With transition-state theory on optB88-vdW//r2SCAN+rVV10, we obtain for MoO2Cl2 adsorbed on a full inhibitor layer of butyl(dimethylamino)dimethylsilane (bound by SiMe2(nBu)(NMe2) + H* → SiC6H15* + C2H7N; 2.1 per nm²) on amorphous SiO2 with 4.1 OH per nm² (1.45 nm² cell, gas at 10 Pa) (remark: not checked against measurements; one patch of a glass that a learned potential made; the slab has a lower form; with estimated vibrations) a log10(θ) at adsorption-desorption equilibrium for the intact molecule, 400 °C, reactions ignored of -8.3.
With transition-state theory on optB88-vdW//r2SCAN+rVV10, we obtain for (cyclopentadienyl)tris(dimethylamido)hafnium adsorbed on a full inhibitor layer of hexafluoroacetylacetone (enol) (bound by Hhfac → C5HO2F6* + ½ H2; 2.0 per nm²), less one molecule per cell, on bare W(110) surface (1.48 nm² cell, gas at 10 Pa) (remark: not checked against measurements; with estimated vibrations) a log10(θ) at adsorption-desorption equilibrium for the intact molecule, 250 °C, reactions ignored of 0.0.
Calculations on MoCl5 adsorbed on a full inhibitor layer of methanesulfonic acid (bound by MeSO3H + NH2* → CH3SO3* + NH3; 3.4 per nm²) on a-Si₃N₄ slab terminated by NH₂ (4.3 nm⁻²) and NH (4.3 nm⁻²) (1.16 nm² cell, gas at 10 Pa) with transition-state theory on optB88-vdW//r2SCAN+rVV10 (remark: not checked against measurements; one patch of a glass that a learned potential made; the slab has a lower form; with estimated vibrations) yield a log10(θ) at adsorption-desorption equilibrium for the intact molecule, 400 °C, reactions ignored of -8.7.
Calculations on tetrakis(dimethylamido)hafnium adsorbed on a full inhibitor layer of trichloro(propyl)silane (bound by Si(nPr)Cl3 → SiC3H7Cl* + 2 Cl*; 1.3 per nm²) on bare Ru(0001) (1.57 nm² cell, gas at 10 Pa) with transition-state theory on rev-vdW-DF2//r2SCAN+rVV10 (remark: not checked against measurements; the inhibitors move aside, over an unknown barrier; with estimated vibrations) yield a log10(θ) at adsorption-desorption equilibrium for the intact molecule, 250 °C, reactions ignored of -5.8.